compound; functional; remark; result
Ni2Ge(100)/SiO2(110) (I-42d) Schottky contact; r2SCAN+rVV10 with HSE06 band edges; this method failed a lab check: a barrier's change between two metals on one substrate; "n-type Schottky barrier height 2.15 eV; p-type Schottky barrier height 5.68 eV"
Im-3m Cr(100) on Pbca PdSe2(001); r2SCAN+rVV10 with HSE06 band edges; this method failed a lab check: a barrier's change between two metals on one substrate; n-type Schottky barrier height 0.39 eV
amorphous Nb2Sr2O7/Si stack; r2SCAN with hybrid band edges; "a learned potential made the glass; this method failed its lab check"; conduction band offset (Nb2Sr2O7 relative to Si) 1.135 eV
monolayer BiOI/PtTe; r2SCAN+rVV10 with HSE06 band edges; this method failed a lab check: a barrier's change between two contacts, against spectra; n-type Schottky barrier height -0.123 eV
NbSe3(001)/ZnSnAs2(110) Schottky contact; r2SCAN+rVV10 with HSE06 band edges; this method failed a lab check: a barrier's change between two metals on one substrate; "n-type Schottky barrier height 0.26 eV; p-type Schottky barrier height 0.38 eV"
LaSn3 contact on AlGaAs2(110); r2SCAN with HSE06 band edges; this method failed its lab check; "n-type Schottky barrier height 1.06 eV; p-type Schottky barrier height 0.68 eV"
Bi3Se4(0001)/Bi2Se3O10(110) Schottky contact; r2SCAN+rVV10 with HSE06 band edges; this method failed a lab check: a barrier's change between two metals on one substrate; n-type Schottky barrier height 1.32 eV
Ru2Si contact on Ga2AsSb(001); r2SCAN with HSE06 band edges; "this method failed a lab check: a barrier's change between two contacts on one III–V crystal; this method failed a lab check: a barrier's change between two nitrides or other such compounds on Si or Ge"; "n-type Schottky barrier height 0.03 eV; p-type Schottky barrier height 0.39 eV"
Au(001)–orthorhombic perovskite-structured LaScO3(010) interface; r2SCAN+rVV10 with HSE06 band edges; -; n-type Schottky barrier height 3.72 eV
MoP(10-10)/Bi4Si3O12(100) Schottky contact; r2SCAN+rVV10 with HSE06 band edges; this method failed a lab check: a barrier's change between two metals on one substrate; n-type Schottky barrier height 1.82 eV
ThNi2(10-10)/GeSb2Te4(0001) Schottky contact; r2SCAN+rVV10 with HSE06 band edges; this method failed a lab check: a barrier's change between two metals on one substrate; "n-type Schottky barrier height 0.16 eV; p-type Schottky barrier height -0.04 eV"
amorphous Nb2Si2O9 on GaN; r2SCAN with hybrid band edges; "a learned potential made the glass; this method failed a lab check: barrier for electrons"; conduction band offset (Nb2Si2O9 relative to GaN) 1.172 eV
monolayer Bi2Te3/Tl(0001); r2SCAN+rVV10 with HSE06 band edges; this method failed a lab check: a barrier's change between two contacts, against spectra; "n-type Schottky barrier height -1.001 eV; p-type Schottky barrier height 1.439 eV"
Rh on InGaAs2(001); r2SCAN with HSE06 band edges; "this method failed a lab check: a barrier's change between two contacts on one III–V crystal; this method failed a lab check: a barrier's change between two nitrides or other such compounds on Si or Ge"; "n-type Schottky barrier height 0.08 eV; p-type Schottky barrier height 0.44 eV"
Co(0001) on LaInO3(010) (orthorhombic perovskite structure); r2SCAN+rVV10 with HSE06 band edges; the interface didn't stay intact; n-type Schottky barrier height 1.46 eV
NbAs(001)/Zr3GeO8(001) Schottky contact; r2SCAN+rVV10 with HSE06 band edges; this method failed a lab check: a barrier's change between two metals on one substrate; "n-type Schottky barrier height 1.46 eV; p-type Schottky barrier height 4.26 eV"
Ta(110)/Pb2ZrTiO6(110) [perovskite (100)] Schottky contact; r2SCAN+rVV10 with HSE06 band edges; this method failed a lab check: a barrier's change between two metals on one substrate; "n-type Schottky barrier height 0.03 eV; p-type Schottky barrier height 3.09 eV"
amorphous Ti0.8Al0.2O1.9/3C-SiC stack; r2SCAN with hybrid band edges; "a learned potential made the glass; this method failed its lab check"; "conduction band offset (Ti0.8Al0.2O1.9 relative to 3C-SiC) 0.918 eV; valence band offset (3C-SiC relative to Ti0.8Al0.2O1.9) 1.888 eV"
Nb(110)–lithium niobate-structured LiTaO3(11−20) interface; r2SCAN+rVV10 with HSE06 band edges; -; n-type Schottky barrier height 1.13 eV
P-62m Pd2Ge(10-10) on P213 RuSi(100); r2SCAN+rVV10 with HSE06 band edges; this method failed a lab check: a barrier's change between two metals on one substrate; "n-type Schottky barrier height 0.41 eV; p-type Schottky barrier height 0.23 eV"
monolayer Bi2Te3/graphite; r2SCAN+rVV10 with HSE06 band edges; this method failed a lab check: a barrier's change between two contacts, against spectra; "n-type Schottky barrier height -0.578 eV; p-type Schottky barrier height 1.016 eV"
Mo3Si contact on AlGaN2(10-10); r2SCAN with HSE06 band edges; this method failed its lab check; "n-type Schottky barrier height 1.91 eV; p-type Schottky barrier height 2.27 eV"
Pt(111)–Si3N4(10−10) (α-silicon nitride type) interface; r2SCAN+rVV10 with HSE06 band edges; -; n-type Schottky barrier height 4.70 eV
Pm-3m NiAl(111) on I-43d Bi4Ge3O12(110); r2SCAN+rVV10 with HSE06 band edges; this method failed a lab check: a barrier's change between two metals on one substrate; n-type Schottky barrier height 1.34 eV